According to r²SCAN+rVV10, atomic Cl adsorbed on α-cristobalite SiO2(101) with 4.9 F per nm² (surface coverage 0.61 /nm²) has a substrate deformation energy E_def,sub of 0.01 eV, an interaction energy of the strained adsorbate and surface in the distortion/interaction analysis of -0.24 eV, a nonlocal dispersion contribution to the adsorption energy of -0.11 eV and a ΔZPE_ads of 0.01 eV.

According to r²SCAN+rVV10, Sn(NMe2)4 adsorbed on Si(100)-(2×1), with one Cl on each dimer atom (coverage 0.85 × 10¹⁴ cm⁻², molecular state) (remark: the gap nearly closes, so it's sensitive to the cell and method; at best metastable, as a reacted form is lower in r2SCAN+rVV10) has a substrate deformation energy E_def,sub of 0.00 eV, an adsorbate contribution to the deformation energy of 0.00 eV, an interaction energy of the strained adsorbate and surface in the distortion/interaction analysis of -0.56 eV and a nonlocal dispersion contribution to the adsorption energy of -0.42 eV.

At the r²SCAN+rVV10 level, Mo(NtBu)2(NMe2)2 adsorbed on hydroxylated α-Al2O3(0001), with 15.3 bridging OH per nm² (coverage 0.73 × 10¹⁴ cm⁻², molecular state) shows a substrate deformation energy E_def,sub of 0.02 eV, an adsorbate contribution to the deformation energy of 0.08 eV, an interaction energy of the strained adsorbate and surface in the distortion/interaction analysis of -1.15 eV and a nonlocal dispersion contribution to the adsorption energy of -0.76 eV.

According to r²SCAN+rVV10, CF2 on amorphous HfO2 (6.7 F per nm²) (coverage 0.84 × 10¹⁴ cm⁻², molecular state) (remark: one small patch, and a learned potential made the glass; the surface is metastable, as it has a lower form; at best metastable, as a reacted form is lower in r2SCAN+rVV10; a bond of the surface opens) has a substrate deformation energy E_def,sub of 1.37 eV, an adsorbate contribution to the deformation energy of 0.22 eV, an interaction energy of the strained adsorbate and surface in the distortion/interaction analysis of -3.05 eV, a nonlocal dispersion contribution to the adsorption energy of -0.20 eV, a ΔZPE_ads of 0.10 eV and an ω_max of the adsorbate (harmonic) of 1128 cm^-1.